Relaxed structures from a DFT study of interstitial C near the interface of Al2O3 on 4H-SiC(0001)

They can include metastable forms and reference structures, such as a clean host or a free molecule. Learned potentials proposed many of the starting structures, and made any amorphous part.

A periodic cell (Al100C151H8O162Si150, charge +1, net moment 1 μB), relaxed in HSE06:
571
Lattice="10.6706 11.0892 0 -11.5242 11.0892 0 0.2194 0.2714 24.2736" pbc="T T T"
C -0.502 11.305 0.029
C 7.719 11.878 0.129
C -0.781 3.106 0.213
C -3.808 3.735 0.22
C 4.274 4.461 0.156
C -4.618 6.655 0.216
C -2.435 8.911 0.238
C -5.515 9.632 0.173
C -3.371 11.892 0.151
C -4.218 14.839 0.227
C 3.835 15.513 0.179
C -5.056 17.763 0.19
C -0.009 19.313 0.2
C 0.037 0.096 0.29
C 2.207 2.359 0.35
C 1.288 5.284 0.348
C -7.682 7.521 0.287
C 3.449 7.596 0.277
C 5.547 9.635 0.262
C -8.517 10.493 0.267
C -6.361 12.619 0.314
C 4.708 12.575 0.347
C -1.212 14.201 0.26
C -2.877 20.008 0.27
C -1.636 5.996 0.404
C 1.771 13.408 0.391
C 0.854 16.334 0.38
C -2.073 17.084 0.434
Si 4.743 6.205 0.746
Si -2.499 2.52 0.785
Si -6.37 6.193 0.764
Si 1.717 7.072 0.803
Si -4.217 8.403 0.792
Si 6.882 8.403 0.816
C 2.48 10.386 0.836
Si -2.114 10.685 0.841
Si 6.048 11.348 0.844
Si -5.052 11.364 0.803
Si -2.931 13.615 0.811
Si -5.925 14.369 0.839
Si 0.451 1.854 0.864
Si -3.372 5.452 0.894
Si -1.168 7.737 0.919
Si -7.182 9.219 0.898
Si -10.232 9.91 0.883
Si 8.984 10.685 0.866
Si 0.011 12.952 0.872
Si 5.16 14.357 0.863
Si -3.802 16.55 0.889
Si 1.261 18.119 0.871
Si 2.63 4.077 0.979
Si -0.389 4.758 1.041
Si -8.044 12.177 0.976
Si 2.196 15.151 1.01
Si -1.622 18.803 0.991
Si 3.971 9.181 1.095
Si 3.052 12.209 1.08
Si -0.83 15.852 1.072
C 1.446 10.173 1.714
C -2.492 2.53 2.722
C -6.359 6.23 2.704
C 4.741 6.24 2.701
C 1.769 7.011 2.746
C -4.185 8.445 2.708
C 6.918 8.436 2.738
C -2.051 10.674 2.74
C -5.055 11.392 2.725
C -2.921 13.616 2.739
C -5.923 14.367 2.747
C 0.492 1.813 2.765
C 2.618 4.04 2.83
C -3.351 5.484 2.778
C -1.168 7.731 2.792
C -7.204 9.213 2.774
C -10.181 9.933 2.776
C 9.022 10.674 2.764
C 6.046 11.397 2.759
C -8.052 12.158 2.822
C 0.072 12.883 2.781
C 5.185 14.373 2.765
C -3.793 16.571 2.784
C 1.321 18.066 2.778
C -1.638 18.803 2.849
C -0.368 4.76 2.872
C 3.946 9.191 2.924
C 3.077 12.195 2.912
C 2.192 15.12 2.859
C -0.807 15.842 2.9
C 0.99 9.917 2.961
Si -1.223 1.31 3.392
Si 0.915 3.518 3.449
Si -2.089 4.244 3.424
Si -5.067 5.015 3.388
Si 3.058 5.763 3.404
Si 0.082 6.491 3.446
Si -2.918 7.217 3.381
Si 5.235 7.928 3.426
Si -5.91 7.956 3.354
Si -8.908 8.701 3.41
Si -0.821 9.446 3.438
Si -3.78 10.169 3.368
Si 7.326 10.165 3.398
Si -6.754 10.918 3.41
Si -9.767 11.655 3.412
Si -1.656 12.4 3.403
Si -4.634 13.123 3.365
Si 6.478 13.131 3.382
Si -7.611 13.887 3.427
Si -2.531 15.333 3.438
Si -5.503 16.088 3.385
Si 2.62 16.864 3.417
Si -3.35 18.296 3.419
Si -1.22 20.538 3.422
Si 2.289 8.629 3.547
Si 4.375 10.93 3.49
Si 1.376 11.775 3.532
Si 3.51 13.925 3.483
Si 0.482 14.62 3.47
Si -0.363 17.581 3.472
C -1.221 1.308 5.293
C 0.92 3.516 5.324
C -2.079 4.253 5.309
C -5.065 5.009 5.285
C 3.053 5.751 5.303
C 0.076 6.483 5.325
C -2.917 7.221 5.277
C 5.202 7.942 5.318
C -5.911 7.956 5.262
C -8.902 8.694 5.303
C -0.783 9.446 5.309
C -3.774 10.171 5.267
C 7.317 10.167 5.296
C -6.765 10.913 5.295
C -9.76 11.651 5.3
C -1.645 12.396 5.299
C -4.638 13.126 5.272
C 6.464 13.13 5.287
C -7.618 13.874 5.309
C 0.491 14.605 5.343
C -2.514 15.342 5.322
C -5.498 16.091 5.286
C 2.623 16.842 5.31
C -0.362 17.569 5.344
C -3.355 18.303 5.311
C -1.219 20.534 5.309
C 2.214 8.676 5.388
C 4.339 10.919 5.356
C 1.346 11.663 5.37
C 3.488 13.89 5.353
Si 0.488 1.788 5.932
Si -2.505 2.531 5.929
Si 2.627 4.015 5.933
Si -0.367 4.747 5.936
Si -3.354 5.497 5.914
Si -6.338 6.241 5.922
Si 4.761 6.227 5.943
Si -1.217 7.713 5.928
Si -4.208 8.448 5.904
Si 6.9 8.445 5.946
Si -7.192 9.186 5.917
Si -10.181 9.926 5.931
Si -2.08 10.673 5.924
Si 9.024 10.672 5.926
Si -5.059 11.401 5.906
Si 6.054 11.406 5.942
Si -8.05 12.143 5.919
Si -2.944 13.62 5.929
Si -5.907 14.365 5.917
Si 5.204 14.378 5.937
Si -3.791 16.582 5.932
Si -1.649 18.807 5.938
Si 1.775 6.949 5.979
Si 3.933 9.182 5.976
Si 0.92 9.92 5.967
Si 3.069 12.161 5.974
Si 0.046 12.894 5.969
Si 2.198 15.12 5.956
Si -0.804 15.843 5.953
Si 1.344 18.065 5.95
C 0.491 1.785 7.813
C 2.625 4.012 7.817
C -0.368 4.745 7.816
C -3.35 5.499 7.794
C 4.755 6.23 7.826
C 1.77 6.952 7.849
C -1.219 7.716 7.799
C -4.214 8.446 7.79
C 6.884 8.449 7.827
C -7.197 9.184 7.809
C 0.92 9.916 7.834
C -2.079 10.669 7.802
C 9.018 10.67 7.809
C -5.067 11.394 7.788
C 6.034 11.399 7.819
C -8.05 12.142 7.798
C 3.049 12.149 7.838
C 0.059 12.879 7.837
C -2.945 13.617 7.815
C 8.157 13.619 7.814
C -5.904 14.368 7.802
C 5.198 14.373 7.817
C 2.195 15.107 7.834
C -0.802 15.836 7.832
C -3.783 16.586 7.811
C 4.33 17.325 7.808
C 1.34 18.05 7.832
C -1.651 18.807 7.812
C 0.492 21.003 7.813
C 3.908 9.186 7.853
Si -0.802 3.01 8.429
Si -1.647 5.994 8.437
Si -4.629 6.721 8.442
Si -2.512 8.94 8.431
Si -5.491 9.672 8.447
Si -8.477 10.422 8.445
Si -0.369 11.144 8.447
Si -3.377 11.888 8.436
Si 7.729 11.891 8.448
Si -6.339 12.637 8.415
Si 4.766 12.645 8.442
Si -9.322 13.372 8.439
Si -1.239 14.106 8.447
Si -7.188 15.59 8.443
Si 3.91 15.601 8.445
Si -0.789 22.231 8.437
Si 1.337 5.225 8.467
Si 3.478 7.457 8.477
Si 0.483 8.185 8.461
Si 8.59 8.943 8.451
Si 5.615 9.678 8.487
Si 2.623 10.425 8.475
Si 1.772 13.383 8.464
Si -4.206 14.877 8.459
Si 6.9 14.88 8.457
Si 0.906 16.328 8.47
Si -2.08 17.089 8.453
Si -5.057 17.809 8.466
Si 3.047 18.551 8.452
Si 0.055 19.279 8.457
C -0.818 2.992 10.304
C -1.635 6.007 10.305
C -4.627 6.713 10.321
C 0.488 8.174 10.346
C -2.519 8.944 10.303
C 8.578 8.947 10.324
C -5.503 9.664 10.348
C -8.481 10.431 10.344
C -0.365 11.126 10.322
C -3.4 11.877 10.328
C 7.7 11.88 10.338
C -6.341 12.647 10.283
C 4.756 12.653 10.308
C -9.319 13.375 10.343
C -1.252 14.084 10.321
C -7.19 15.584 10.333
C 3.907 15.59 10.335
C -2.067 17.101 10.323
C -5.057 17.805 10.344
C 3.034 18.543 10.346
C 0.058 19.262 10.349
C -0.789 22.214 10.32
C 1.33 5.209 10.366
C 3.463 7.456 10.368
C 5.594 9.674 10.389
C 2.615 10.435 10.369
C 1.775 13.382 10.363
C -4.197 14.896 10.372
C 6.904 14.895 10.37
C 0.9 16.304 10.373
Si 0.483 1.771 10.895
Si 2.631 4.006 10.937
Si -0.41 4.727 10.937
Si -1.237 7.727 10.947
Si -7.211 9.177 10.945
Si -2.096 10.66 10.899
Si 9.006 10.662 10.909
Si -8.029 12.159 10.943
Si 0.05 12.862 10.906
Si -2.968 13.597 10.899
Si 8.14 13.599 10.891
Si -5.897 14.359 10.916
Si 5.201 14.369 10.922
Si 2.203 15.106 10.947
Si 4.344 17.324 10.938
Si -3.31 5.553 11.019
Si 4.769 6.224 10.952
Si 1.755 6.926 10.964
Si -4.219 8.429 10.979
Si 6.88 8.431 11.008
Si 3.885 9.182 10.976
Si 0.911 9.893 10.96
Si -5.115 11.391 10.966
Si 5.987 11.405 10.993
Si 3.064 12.166 10.963
Si -0.842 15.822 10.951
Si -3.739 16.643 11.04
Si 1.33 18.021 10.965
Si -1.666 18.821 10.972
Si 0.49 20.979 10.956
H 0.508 1.736 12.37
H 4.741 6.188 12.441
H 0.082 12.808 12.379
H 4.323 17.299 12.427
O -0.547 4.639 12.515
O -2.017 10.722 12.533
O 9.063 10.727 12.542
O -0.975 15.741 12.53
O 2.781 4.009 12.613
O -3.119 5.718 12.644
O 1.825 6.877 12.619
O -1.352 7.89 12.595
O -4.189 8.289 12.574
O 6.902 8.298 12.603
O -7.319 9.27 12.59
O 3.764 9.29 12.626
O 0.898 9.7 12.602
O -5.339 11.453 12.596
O 5.763 11.497 12.632
O -7.891 12.247 12.616
O 3.197 12.254 12.638
O -3.093 13.515 12.556
O 8.021 13.519 12.551
O -5.911 14.274 12.584
O 5.184 14.281 12.592
O 2.361 15.114 12.624
O 1.408 17.969 12.625
O -1.789 18.992 12.623
O 0.48 20.78 12.596
O -3.549 16.816 12.664
Al -3.004 7.402 13.527
Al -6.845 10.831 13.464
Al 4.239 10.871 13.506
Al -7.497 13.978 13.529
Al 3.605 14.005 13.549
Al -1.749 4.044 13.648
Al -3.442 18.509 13.573
Al 2.025 8.469 13.662
Al -0.957 9.409 13.675
Al -4.625 13.413 13.736
Al 6.46 13.382 13.71
Al -2.175 15.146 13.671
Al 1.571 19.571 13.67
Al -1.403 20.506 13.708
Al -1.972 12.103 13.757
Al 9.125 12.106 13.761
Al 2.545 5.38 13.928
Al 2.122 16.501 13.93
O -0.78 2.583 14.149
O -1.196 13.667 14.121
O -0.661 11.071 14.442
O 10.451 11.09 14.421
O -3.388 3.725 14.543
O -2.417 8.855 14.589
O -8.386 10.105 14.582
O 2.71 10.102 14.635
O -3.576 12.079 14.597
O 7.519 12.098 14.606
O -6.404 12.998 14.606
O 4.664 12.997 14.631
O -3.798 14.834 14.572
O -2.86 19.977 14.639
O 3.917 4.349 14.713
O 2.869 7.044 14.705
O 0.483 8.749 14.742
O 3.493 15.463 14.727
O 2.449 18.16 14.718
O 0.029 19.857 14.764
O 1.249 4.489 14.931
Al -10.029 10.983 14.863
Al 1.063 10.978 14.863
O -9.514 12.696 14.89
O 1.549 12.693 14.911
O 0.83 15.625 14.938
O -1.366 5.195 15.027
Al 0.7 2.733 15.067
O -5.957 10.43 15.115
Al 0.272 13.872 15.053
O -1.777 16.263 15.058
O -3.509 6.777 15.217
O 5.109 10.507 15.184
O -3.926 17.894 15.248
Al -3.186 5.082 15.659
Al -3.611 16.21 15.718
Al -4.421 11.131 15.771
Al 6.67 11.194 15.804
Al 0.12 5.439 15.927
Al -7.29 9.587 16.044
Al -0.303 16.569 15.952
Al 3.806 9.579 16.097
Al -2.977 8.316 16.179
Al -6.811 12.419 16.211
Al 4.271 12.4 16.251
Al -3.433 19.464 16.255
Al -7.099 15.43 16.397
Al 3.968 15.434 16.42
Al 2.856 7.11 16.463
Al 0.392 8.558 16.543
Al 2.399 18.237 16.474
O -0.152 2.298 16.646
O 0.975 6.832 16.563
O -10.529 10.618 16.617
O 0.558 10.577 16.621
O -0.568 13.518 16.629
O 0.529 17.97 16.6
Al -0.088 19.694 16.598
O 4.524 7.976 16.748
O -5.327 15.417 16.708
O -6.579 8.002 16.844
O -8.808 8.852 16.821
O 5.749 15.426 16.751
O 2.3 8.822 16.922
O -3.734 9.934 16.87
O 7.361 10.042 16.912
O -5.158 12.409 16.856
O 5.928 12.462 16.904
O -1.389 8.348 17.05
O -7.64 11.084 17.006
O 3.437 11.056 17.109
O -7.483 13.81 17.129
O 3.554 13.808 17.119
O 3.229 5.469 17.227
O 2.799 16.608 17.249
O -1.852 19.547 17.165
O -2.308 4.902 17.265
O -2.701 16.215 17.311
Al -0.26 11.993 17.435
Al 0.238 0.865 17.578
O 0.288 4.635 17.564
Al -4.734 13.984 17.626
O -0.128 15.82 17.61
Al -1.088 3.468 17.726
O -3.818 7.384 17.719
Al 6.402 14.017 17.689
Al -1.561 14.716 17.707
Al -9.174 10.38 17.849
O -4.323 18.593 17.757
Al 1.854 10.402 17.909
O -3.051 13.729 17.939
O 8.073 13.624 18.095
Al -5.476 7.767 18.214
Al 1.842 5.044 18.331
Al -2.604 6.252 18.317
Al 5.442 7.754 18.279
O -1.597 11.346 18.34
O 1.325 12.142 18.34
O -9.68 12.1 18.394
Al 1.402 16.285 18.375
Al -2.953 17.611 18.378
O 0.545 8.878 18.597
O 9.671 11.185 18.594
Al -8.252 13.126 18.571
Al 2.745 13.176 18.553
O 0.139 20.166 18.646
Al -3.831 10.286 18.669
Al 7.049 10.301 18.686
Al -1.197 8.675 18.813
O -5.431 9.436 18.941
O 5.471 9.539 18.861
Al -1.664 20.191 18.995
O 1.862 14.648 19.147
O 2.336 3.474 19.164
O -0.507 2.596 19.269
O -1.349 6.971 19.313
O -8.311 9.885 19.281
Al -2.443 12.609 19.272
O -1.063 13.873 19.253
O -5.315 14.45 19.331
O 5.646 14.49 19.344
O 5.527 6.228 19.421
Al 8.692 12.5 19.427
O -1.77 18.381 19.443
O -5.79 6.442 19.53
O 2.497 9.977 19.534
O -4.188 11.874 19.487
O -6.929 12.227 19.49
O 4.052 12.223 19.511
O 1.615 6.274 19.59
O 3.696 7.819 19.558
Al 1.923 8.137 19.562
O -2.681 9.301 19.611
O 8.141 9.355 19.643
O 6.87 11.894 19.582
O -3.098 5.362 19.749
Al -6.727 10.426 19.651
Al 4.174 10.409 19.662
O 1.24 17.527 19.667
O -3.289 16.53 19.78
Al 1.338 19.513 19.847
Al -4.921 16.057 19.945
Al -4.764 5.043 19.968
Al 0.441 14.053 20.047
Al 0.982 2.817 20.135
Al -5.549 13.058 20.431
Al 5.453 13.059 20.411
Al 4.426 6.765 20.72
O -7.793 8.076 20.693
Al -1.805 6.124 20.869
O 0.94 12.589 20.941
Al -2.105 17.397 20.935
O -1.97 12.11 20.967
O -1.373 20.751 21.01
Al -6.695 6.877 21.094
O -10.038 12.443 21.066
O 0.69 4.155 21.218
O -0.619 9.606 21.16
O 9.101 12.162 21.229
O 0.235 15.327 21.212
Al 1.469 5.85 21.375
O 1.686 8.172 21.404
Al -2.493 9.17 21.426
Al 8.414 9.178 21.435
O -6.574 10.293 21.427
Al -0.398 11.397 21.389
Al 1.069 16.937 21.426
O 3.403 5.519 21.544
O 4.281 10.219 21.468
Al 10.687 11.326 21.507
O 0.923 20.276 21.51
O -2.849 7.36 21.623
O -7.094 13.649 21.591
O 3.904 13.606 21.584
O 2.98 16.531 21.611
O -0.256 6.632 21.669
O -0.506 17.973 21.739
O -3.327 18.472 21.7
O -4.717 5.112 21.802
O 5.552 7.739 21.762
O -4.25 13.382 21.785
O 6.673 13.367 21.814
O -5.057 16.141 21.776
O -5.392 7.864 21.871
O -1.93 4.595 21.992
Al 2.792 9.387 22.024
O -3.77 10.327 21.954
O 7.066 10.258 22.021
Al 2.398 12.569 21.96
Al -8.08 9.337 22.056
Al -8.537 12.548 22.118
O -2.272 15.793 22.066
Al -0.013 8.277 22.343
Al 7.711 11.938 22.386
Al -3.116 12.004 22.377
Al -3.512 3.891 22.525
Al -5.312 9.6 22.472
O 1.82 10.822 22.541
Al -3.84 15.001 22.538
Al -4.735 17.819 22.509
Al -0.47 19.678 22.5
Al -4.223 6.773 22.554
Al 5.5 9.427 22.58
Al 3.483 15.122 22.621
Al -7.571 15.184 22.57
Al -0.284 4.268 22.718
Al -0.684 15.328 22.764
O -8.321 10.985 23.044
O -0.762 11.912 23.007
O -1.773 9.052 23.131
O -2.236 20.235 23.144
O 2.62 2.842 23.171
O 1.22 5.338 23.213
O -7.597 8.053 23.156
O 3.704 8.487 23.224
O -11.158 11.387 23.155
O 2.173 13.816 23.213
O 0.809 16.358 23.242
H 4.874 12.842 23.528
H -6.16 12.882 23.494
H -1.387 6.284 23.587
H -1.791 17.402 23.62
Si 1.08 10.332 24.143
C 0.676 8.504 24.254
